Computed values

C13H9CoN5O5 (space group C2/c) by r2SCAN+rVV10 => nearest-neighbour C–H distance 1.07 Å, nearest-neighbour O–N distance 1.23 Å, nearest-neighbour C–O distance 1.26 Å, nearest-neighbour C–N distance 1.32 Å, NN C–C separation 1.36 Å, nearest-neighbour Co–O distance 2.05 Å
C2H6CoO6 (space group No. 14) by r2SCAN+U+rVV10 shifted to the HSE06 gap => n (λ = 589 nm, E at 40° to c) 1.57, refractive index along the b axis at 589 nm 1.57, refractive index at 589 nm for light polarized at 33° to a 1.64
Ag2CuNiO4 (space group No. 10) by r2SCAN+U => log-log slope of magnetic moment versus volume 0.64, bulk modulus under hydrostatic loading 145 GPa
NiTa2F12 (space group P-1) by r2SCAN+U+rVV10 => elastic tensor component C44 21.3 GPa, elastic tensor component C55 23.0 GPa, elastic tensor component C66 18.9 GPa, elastic tensor component C14 -4.3 GPa, elastic tensor component C15 -3.4 GPa, elastic tensor component C16 2.3 GPa
KBr2Cl4 (space group I-42d) by r2SCAN+rVV10 => nearest-neighbour Br–Cl distance 2.36 Å, nearest-neighbour K–Cl distance 3.15 Å
TlCrGe2Br8 (space group No. 147) by r2SCAN+U+rVV10 => effective density of states in the valence band at 300 K 2.8e+20 per cm³, energy separation to the next valence band of the same spin 0.20 eV, energy distance to the opposite-spin VBM 0.08 eV
TiPt3Ga (space group No. 15) by r2SCAN => principal EFG component Vzz at the Ti site -1.53 ×10²¹ V/m², Ti-site field-gradient asymmetry parameter 0.73, magnitude of CQ(Ti) 9.13 MHz, Ti NQR frequency ν_NQR (highest line) 1.84 MHz, principal EFG component Vzz at the Ga site 1.93 ×10²¹ V/m², Ga-site field-gradient asymmetry parameter 0.71
Ba4SbTe2 (space group No. 141), 121Sb Mössbauer spectrum by r2SCAN+rVV10 => isomer shift (IS) at the Sb site relative to InSb 1.06 mm/s, quadrupole coupling eQV_zz at the Sb site -1.52 mm/s, principal EFG component Vzz at the Sb site 3.46 ×10²¹ V/m², Sb-site field-gradient asymmetry parameter 0.00
InRhI6 (space group No. 5) by r2SCAN+rVV10 => nearest-neighbour Rh–I distance 2.68 Å, nearest-neighbour In–I distance 2.90 Å
Ca2CoNpO6 (space group No. 14) by r2SCAN+U => formation energy from the elements -2.86 eV per atom
Y2CoRuGa (space group No. 44) by r2SCAN => Curie temp. 334 K
K3CeU2Se6 (space group C2/m) by HSE06 => calculated smallest direct band-gap energy Eg,dir 1.02 eV
Ba2La2Cu2Fe2O11 (space group No. 99) by r2SCAN+U => nearest-neighbour Fe–O distance 1.79 Å, nearest-neighbour Cu–O distance 1.88 Å, nearest-neighbour La–O distance 2.66 Å, nearest-neighbour Ba–O distance 2.78 Å
Cu(BF4)2 (space group C2/m) by r2SCAN+rVV10 => formation energy from the elements -2.68 eV per atom
BaAg2Bi2 (space group No. 139) by r2SCAN+rVV10 => maximum ρλ over the transport axes 29.2 ×10⁻¹⁶ Ω m²
Cs2UI5Br (space group No. 8) by r2SCAN+U => electron mass parallel to the b-axis 12 m_0